Simulation summary

Formula	Space group	System	Method	Result
lithium molybdenum selenide LiMoSe₂	#2	-	r²SCAN+rVV10	mass density 6.15 g cm⁻³; E_hull (compound itself excluded from the hull) 92 meV per atom; atomization energy per atom 4.13 eV/atom
La₃CSb	#194	-	DFT (r2SCAN)	mass density 6.63 g cm⁻³; atomization energy per atom 5.16 eV/atom; D(E_F) 0.718 per eV per atom
Ca2ErTaO6	Pc	-	hybrid DFT (HSE06)	mass density 6.70 g cm⁻³; E_hull (compound itself excluded from the hull) 21 meV per atom
NaTi₃Ru₂IrAlBi	#119	-	DFT (r2SCAN)	mass density 8.15 g cm⁻³; E_hull (compound itself excluded from the hull) 59 meV per atom; atomization energy per atom 5.27 eV/atom; D(E_F) 0.42 per eV per atom
CsSiB₂	#139	-	r²SCAN+rVV10	mass density 3.61 g cm⁻³; E_hull (compound itself excluded from the hull) 105 meV per atom; atomization energy per atom 4.54 eV/atom
tantalum tin nitride Ta₁₂Sn₆N₅	#12	spin-unpolarized	DFT (r2SCAN)	mass density 12.77 g cm⁻³; atomization energy per atom 6.52 eV/atom; D(E_F) 0.43 per eV per atom
Hf₂Ti₉SbO₂₄	#1	-	hybrid DFT (HSE06)	mass density 5.59 g cm⁻³; E_hull (compound itself excluded from the hull) 54 meV per atom
La₃N₄H₃	#160	-	DFT (r2SCAN)	mass density 5.40 g cm⁻³; E_hull (compound itself excluded from the hull) 20 meV per atom; atomization energy per atom 4.83 eV/atom